DFT-PBEsol run on RbInSe [Cmcm, #63], -1% strain applied along the [010] axis finished: frequency of the lowest Γ-point optical mode (negative values denote imaginary frequencies) = 41.23 1/cm
DFT-PBEsol run on MgTe [F-43m], -2% uniaxial strain along [110] finished: frequency of the lowest Γ-point optical mode (negative values denote imaginary frequencies) = 239.0 1/cm, average lattice thermal conductivity at 300 K = 10.24 W/(m K), average lattice thermal conductivity of the isotopically pure crystal at 300 K = 10.56 W/(m K)
MS1 run on Cs2TaBiO6 [Fm-3m, #225] finished: formation energy per atom = -1.69 eV atom⁻¹
DFT-PBEsol run on CaInVF6 [P312, #149], -2.25% strain applied along the [0001] axis (remark: doubtful: the cell isn't fully relaxed) finished: average volume per atom = 17.2 Å³/atom
DFT-PBEsol run on LaMn2AlGaC [P4mm] finished: average volume per atom = 14.6 Å³/atom
DFT-HSE06 run on ScPdIn [Cmcm, #63] finished: computed electronic band gap = 0.00 eV
WC run on CuInSn [P4/nmm, #129] finished: average volume per atom = 21.6 Å³/atom
DFT-r2SCAN run on In3AlN3Sb [Cm] finished: frequency of the lowest Γ-point optical mode (negative values denote imaginary frequencies) = 76.64 1/cm
DFT-PBEsol run on CaO2 [C2/c, #15], +1% strain applied along the [010] axis finished: computed lowest direct band-gap energy E_dir = 3.122 eV
TPSSh run on Pb2SnSTe2 [P3m1, #156] finished: average volume per atom = 31.0 Å³/atom
SCAN run on LiTaRuSi [F-43m, #216] finished: formation energy per atom = -0.58 eV atom⁻¹
DFT-HSE06 run on Cu2GaAlSe3S [P1, #1] finished: calculated density = 4.827 g/cm³, mean NN distance = 2.338 angstrom, cell parameter a = 5.561 angstrom, b = 5.579 angstrom, unit-cell parameter c = 6.716 angstrom, mean separation ⟨d⟩ between selenium and its 4 closest neighbors = 2.429 angstrom
PET-OMat-S (machine-learned potential) run on GaMg2Ge [R3m, #160] (remark: without LO-TO splitting) finished: highest Γ-point phonon frequency = 231 1/cm
DFT-PBEsol run on A15 V3Si (remark: without LO-TO splitting) finished: highest Γ-point phonon frequency = 353 1/cm
PET-OMat-S (machine-learned potential) run on Na2HgGeSSe3 [Cm, #8] finished: incompressibility = 22 GPa
DFT-r2SCAN run on RbIrS2 [R-3m] finished: cell parameter a = 3.735 angstrom, unit-cell parameter c = 21.00 angstrom, calculated density = 6.712 g/cm³, mean NN distance = 2.623 angstrom